Calculated properties

Calculations on GaAl2P3 (I-4m2, #119) (under biaxial strain of -1% in the (001) plane) with r2SCAN meta-GGA yield a lattice parameter a of 3.827 angstrom, a lattice parameter c of 16.54 angstrom, a density of 2.970 g cm⁻³, an average nearest-neighbour interatomic distance of 2.357 angstrom, a minimum distance from Ga to its nearest neighbors of 2.358 angstrom and a maximum first-shell bond length around gallium of 2.358 angstrom.

With r2SCAN meta-GGA, we obtain for B2NP (P-4m2) (+2% uniaxial strain along [001], other dimensions held) an average nearest-neighbour interatomic distance of 1.749 angstrom, a minimum distance from B to its nearest neighbors of 1.698 angstrom and a maximum first-shell bond length around boron of 1.900 angstrom.

With GGA-PBEsol, we obtain for Cd3Zn2Se4Te (Cm, #8) (at a pressure of 4 GPa) a minimum optical phonon frequency ω_min at the Γ point (imaginary modes negative) of 29.20 cm-1.

Calculations on V2Sn (I4/mmm, #139) (under biaxial strain of +2% in the (100) plane) with WC yield a density of states within about 0.2 eV of the Fermi energy of 0.675 states/eV per atom and an average Fermi velocity of 3.234 10⁵ m/s.